Computed values

Compound	Space group	System	Functional	Remark	Result
non-crystalline In–Ga–Zn oxide with [In]:[Ga]:[Zn] = 4:1:1	-	O atom (bonded to 2 In and 2 Zn; 2.97 Å from the defect) at an O vacancy (charge +2; the missing O was bonded to 3 In and 1 Ga; nearest metals Ga at 2.1 Å, In at 2.5 Å, In at 2.5 Å, In at 2.6 Å and Zn at 2.8 Å)	r²SCAN	such values missed their lab check; a learned potential made the glass; the sign means little, as η is near 1	C_Q(¹⁷O) 1.46 MHz; electric field gradient asymmetry parameter 0.94
out-diffusion of nitrogen at the (110) face of rhodium	-	1.6 N atoms/nm², from its most stable site 2.15 to 4.3 Å deep to that up to 2.15 Å deep	r²SCAN+rVV10 + harmonic transition-state theory on rescaled rev-vdW-DF2 geometries and vibrations	run without spin, though it may be magnetic	log10 k (k in s⁻¹) at 200 °C 0.3; log10 k (k in s⁻¹) at 300 °C 2.5; log10 k (k in s⁻¹) at 400 °C 4.0
W(110) + 10.6 Cl/nm² (adsorbed on the bare surface)	-	0.85 nm² cell	r²SCAN+rVV10	from a provisional projection	Cl-W ICOHP (avg.), added Cl attached to 3 W -2.42 eV; mean chlorine–tungsten bond order (ICOBI) for added chlorine bound to 3 W 0.33
a free-standing (101) film of 6 cation layers cut from tetragonal (P42/nmc) HfO2	-	indexed on a 3.6 × 3.6 × 5.2 Å cell, bare, doped with 2 Nd for Hf and 1 O vacancy per 45 Å² cell, dopants in the second cation layer	r²SCAN+rVV10	this method missed its lab check; the doped film is only metastable; includes the doped film's leaving its phase with the dopants in the middle	segregation energy from the film's middle (negative if favorable) 0.09 eV per Nd
RhGe	Pnma	r2SCAN structure, axes b < a < c	r²SCAN with spin–orbit coupling	-	⟨vF⟩ 4.67 ×10⁵ m/s
Hg	P6/mmm, no. 191	r2SCAN structure	GGA-PBEsol	the lattice has imaginary phonons at 295 K in one or more functionals	ρ₀λ product along a (constant mean free path approximation) 24.9 ×10⁻¹⁶ Ω m²; resistivity–mean free path product for transport along c, constant-λ approximation 35.3 ×10⁻¹⁶ Ω m²; ρλ product (constant mean free path, from the direction-averaged conductivity) 27.6 ×10⁻¹⁶ Ω m²
the aqueous oxidation of the Si-Si bond of SiF-Si under the dimer of a nine-atom cage cut from Si(100) and capped with H (a cluster model of silicon) by H2O2	-	3 further explicit waters, etchant at 1 mol/L, multistep oxidation	r²SCAN-D4/SMD//B3LYP-D4	this method missed its lab check; the change with temperature is unreliable	common logarithm of the transition-state theory (TST) rate per bond per second in 1 molar etchant at 80 °C 2.8
gas-phase dissociative electron attachment e⁻ + PMe2(NHMe) → PMe2⁻ + NHMe	-	-	CCSD(T)//ωB97X-D3(BJ)	not checked against measurements	thermochemical threshold Eth(0 K) 2.59 eV
the gas-phase oxidative addition Ir(acac)(cod) + H2O → IrH(acac)(cod)(OH)	-	acac: acetylacetonate, cod: 1,5-cyclooctadiene	PW6B95-D3(BJ)//ωB97X-D3(BJ)	the same calculation in ωB97M-V missed its lab check on activation energies	activation enthalpy ΔH‡ at 298 K for the singlet pathway from isolated reactants 146.9 kJ/mol
CHOH on O-precovered Mo(110) (10.7 O/nm²)	-	1.12 nm² cell	optB88-vdW//rev-vdW-DF2	the same calculation in rev-vdW-DF2 missed its lab check on clean surfaces; the layer has a lower arrangement that the search missed	formation energy E_f with respect to gaseous CH4, H2O and H2 1.20 eV
zinc-blende ZnSe	F-43m	interstitial H next to interstitial H, in its lowest form at each charge	HSE	not checked against measurements	hydrostatic strain-induced shift in formation energy for charge state q = 0 at ΔV/V = -1.5% 38 meV; hydrostatic strain-induced shift in formation energy for charge state q = 0 at ΔV/V = +1.5% -37 meV; strain-induced change in formation energy of the defect in charge state 0, most favourable orientation, (001) biaxial strain of -2% 46 meV; strain-induced change in formation energy of the defect in charge state 0, most favourable orientation, (001) biaxial strain of +2% -46 meV; ΔE_form (-1% strain, uniaxial stress ∥ [110], q = 0, most stable orientation) 9 meV; ΔE_form (+1% strain, uniaxial stress ∥ [110], q = 0, most stable orientation) -14 meV
gas-phase dissociative electron attachment e⁻ + Ni(MeCp)(OH) → Ni(MeCp) + OH⁻	-	-	r²SCAN-D4//ωB97X-D3(BJ)	not checked against measurements	thermochemical threshold Eth(0 K) 2.80 eV
bare W(110) versus 4H-SiC(0001), with one OH on each top Si atom	-	initial uptake of tetrakis(dimethylamido)hafnium after the inhibitor (dimethylamino)trimethylsilane (100 Pa; a full layer wherever it stays), precursor at 10 Pa	transition-state theory on optB88-vdW//r²SCAN+rVV10 (no better than guessing on published processes)	r2SCAN+rVV10 missed its lab check on sticking probabilities; first steps on ideal surfaces, not a film's selectivity; this approach missed its lab check on selectivity; uptake on W(110) may be too high; uptake on hydroxylated SiC may be too high	log₁₀(r(W(110))/r(hydroxylated SiC)), T = 150 °C -11.0; log₁₀(r(W(110))/r(hydroxylated SiC)), T = 250 °C -10.9; log₁₀(r(W(110))/r(hydroxylated SiC)), T = 350 °C -9.9
(Ca, O)-codoped rock-salt AlN with 4.17% of the cations replaced by Ca and 4.17% of the anions by O	-	stress-free, one quasi-random Al46Ca2N46O2 cell	r²SCAN	the same calculation in r2SCAN+rVV10 missed its lab check	energy difference from the wurtzite phase, E − E_wurtzite 358.6 meV per formula unit
silanol-terminated SiO2 (α-cristobalite, (101) face) with 4.9 single ≡Si–OH sites per nm²	-	surface O atom (bonded to H and Si, and to Al of the adsorbate; 0.2 Å above the adsorbate-free surface's top heavy atom) beside the adsorbed product of the step O-SiMe3* + Al2Me6 → O-Al2Me5* + SiMe4 (earlier: SiMe3(NMe2) binds at O-H and loses NMe2 as HNMe2), coverage 0.61 per nm²	r²SCAN+rVV10	the product may have lower forms	internuclear distance of the oxygen-hydrogen bond 0.97 Å; internuclear distance of the oxygen-silicon bond 1.68 Å; O(surface)-Al(adsorbate) bond distance 1.98 Å
short-circuited NiSi2/o-ZrO2/NiSi2 heterostructure (polar Pca2_1 phase, Ni-terminated electrodes, all layers (001)-oriented)	-	8 cation planes thick, fluorite-type NiSi2 strained to fit the film, abrupt single-domain model, polarization counted from cubic fluorite	RPBE on r²SCAN+rVV10 geometries	the same calculation in HSE06 missed its lab check; the electrode is strained by up to 5.8%	n-type Schottky barrier with polarisation pointing away from the interface 2.12 eV; electron Schottky barrier height with polarization pointing toward the interface 2.26 eV; hole SBH at the interface on the tail side of the polarization vector 1.80 eV; p-type SBH (polarization into the interface) 1.66 eV